DFT results

[r2SCAN] BaHfSi2O7 in C2: mean Bader charge (Ba) = 1.62 e, mean Bader charge (Hf) = 2.79 e, mean Bader charge (Si) = 3.32 e, mean Bader charge (O) = -1.58 e